DFT results

- barium aluminum tantalate (Fm-3m, cubic): DFT (r2SCAN) calculated band-gap energy 4.14 eV
- zinc-blende tin telluride: r2SCAN+rVV10 magnetic moment per atom 0.00 Bohr magnetons per atom
- BiSb3O6 (P-1): DFT (r2SCAN) crystal density 6.42 g/cm³, E<sub>compound</sub> − E<sub>competing</sub> phases 10 meV/atom, cohesive energy 4.08 eV atom⁻¹
- CuMg<sub>3</sub>AlTe<sub>5</sub> (C222, orthorhombic), Ni at the Cu position (Ni<sub>Cu</sub>): the study of a defect (r2SCAN+rVV10, against HSE06's band edges) formation energy of the defect with the Fermi level at mid-gap, under growth conditions that favour it 0.77 eV
- Mn<sub>2</sub>Al<sub>5</sub> (Cmcm, orthorhombic): DFT (r2SCAN) crystal density 3.96 g/cm³, E<sub>compound</sub> − E<sub>competing</sub> phases 38 meV/atom, cohesive energy 3.70 eV atom⁻¹, electronic density of states at the Fermi level N(E<sub>F</sub>) 0.38 per eV per atom
- Na<sub>3</sub>Ga<sub>3</sub>SiSe<sub>8</sub> (P-1, triclinic): r2SCAN+rVV10 magnetic moment per atom 0.00 Bohr magnetons per atom
- beryllium phosphate (R3, rhombohedral): DFT (r2SCAN) formation enthalpy -2.67 eV atom⁻¹
- TiNb<sub>15</sub>Co<sub>16</sub>Ge<sub>12</sub>Si<sub>4</sub> (I-43m, cubic): DFT (r2SCAN) mean E<sub>vac</sub> for a set of vacancies 2.85 eV
- (001) NaNi<sub>28</sub>Zn<sub>22</sub>Ga<sub>5</sub> surface (C2/m, monoclinic): RPBE (remark: on the NaNi4Zn2Ga side of (001), C next to Ni, O to Na, Ni and Zn) final-state energy E<sub>FS</sub> for CO<sub>2</sub> dissociation (adjacent fragments, RPBE) -0.28 eV
- (010) CsMoTcO<sub>7</sub> surface (Pmn2<sub>1</sub>, orthorhombic): r2SCAN+U+rVV10 surface energy 0.19 J/m^2
- K<sub>2</sub>PaSbO<sub>6</sub> (Fm-3m, cubic), neutral O vacancy (V<sub>O</sub>): DFT (r2SCAN) change in net spin moment caused by a single vacancy 0.00 μB
- KHf<sub>4</sub>Cu<sub>2</sub>Si<sub>4</sub>P<sub>2</sub>Se<sub>2</sub>F (I4/mmm, tetragonal): r2SCAN+rVV10 magnetic moment per atom 0.00 Bohr magnetons per atom